Formula  Case  Method  Remark  Result
interstitial C at the coincidence interface of B20 CoSi(001) with bcc Ta(110)  most stable site, one solute atom per 1.15 nm², matched at 6:15 surface cells, rotated by 1°, Ta strained by 2.7% and -3.2%  r²SCAN  an idealized interface, with no sites tried inside the Ta; the host has moments that may be an artifact; the interface was relaxed in a higher electronic state  smallest C-Co spacing around the C solute 2.04 Å; smallest C-Ta spacing around the C solute 2.06 Å; C solute charge from Bader analysis -1.83 e; Voronoi volume of the C solute 9.9 Å³
carbon substituted for silicon at the coincidence interface between silicon-terminated CoSi2(111) and beta-Si3N4(0001)  most stable site, one solute atom per 0.49 nm², matched at 4:1 surface cells, rotated by 0°, Si3N4 strained by -1.2% and -1.2%  r²SCAN  an idealized interface, with no sites tried inside the Si3N4  smallest C-Co spacing around the C solute 1.93 Å; smallest C-Si spacing around the C solute 2.11 Å; C solute charge from Bader analysis -1.41 e; Voronoi volume of the C solute 9.4 Å³